DFT results

gas-phase abstraction Ru(EtCp)(dmpd) + CH3 → Ru(CH3C(CH2)CHC(CH2)CH2)(EtCp) + CH4, dmpd: 2,4-dimethylpentadienyl by PBE0-D3(BJ)//ωB97X-D3(BJ) (remark: the same calculation in ωB97M-V missed its lab check on activation energies) => enthalpy barrier at 298 K with respect to the free reactants on the doublet potential energy surface 27.4 kJ mol⁻¹
amorphous InGaZnO4, Zn atom (bonded to 3 O and 1 H; to 4 O without the defect; 1.72 Å from the defect) at an O vacancy holding one H (charge +1; as H on metal; the missing O was bonded to 2 Ga and 2 Zn; nearest metals Zn at 1.7 Å, Ga at 1.7 Å, Ga at 2.3 Å, Zn at 2.6 Å and Zn at 3.6 Å) by LAK on r²SCAN geometries (remark: such values missed their lab check; a learned potential made the glass) => C_Q(⁶⁷Zn) 30.2 MHz
uncoated Cu2O(111) substrate, ordered monolayer of the carboxylic acid C9H18O2 (R-COOH → RCOO* + H*, R = octyl, H* on a surface anion), packing density 4.84 molecules/nm², 3 per supercell by optB88-vdW on rev-vdW-DF2 geometries (remark: not checked against measurements; a non-stoichiometric surface may be more stable; not every molecule is bonded to the surface; protons moved, so the layer isn't quite the equation's product; includes a rearrangement of the surface) => average reaction energy per adsorbate (uncoated surface and gas as reference, negative = favourable) -2.26 eV
surface reaction BCl* + H* → HCl* + B* on the Rh(111) surface by harmonic transition-state theory on rev-vdW-DF2 (remark: this method missed its lab check on barriers) => log10 of the forward rate constant in s⁻¹ at 200 °C, per site at unit coverages -8.2, log10 of the forward rate constant in s⁻¹ at 300 °C, per site at unit coverages -4.4, log10 of the forward rate constant in s⁻¹ at 400 °C, per site at unit coverages -1.7, log10(k_rev/s⁻¹) at 300 °C, per site at unit coverages 9.7
Fe(OAc) + OAc dissociation channel of the isolated Fe(OAc)2 molecule by r²SCAN-D4//ωB97X-D3(BJ) (remark: not checked against measurements; a ground state's spin is unsure) => bond dissociation energy at 0 K 4.51 eV
gas-phase reaction MoOCl4 + SiF(OH)(OSiH3)2 → MoO(OSiF(OSiH3)2)Cl3 + HCl, second reactant: a molecular model of a silanol beside a fluoride; surface modeled: silica by ωB97X-D3(BJ) => r(Mo–O) for the bond formed in the first product 1.86 Å, MBO of the newly formed Mo–O bond in product 1 1.00, q_Hirshfeld(Mo) in product 1 0.88 e, new H–Cl bond length in the second product 1.28 Å, Mayer's bond order for the new hydrogen-chlorine bond in the second-listed product 0.99
an isolated pair of neutral Sc and W atoms, lowest electronic state found, relative to the separate atoms by scalar-relativistic CCSD(T) (remark: not checked against measurements; lacks spin-orbit coupling, which matters here; less sure, as one determinant describes the pair poorly) => interaction energy ΔE_int at 1.8 Å 0.185 eV, interaction energy ΔE_int at 2 Å -1.190 eV
antifluorite Ir2P by RPBE (remark: the lattice has imaginary phonons at 295 K in one or more functionals) => lattice constant a 5.6095 Å [experimental value: a = 5.546 Å (cubic)]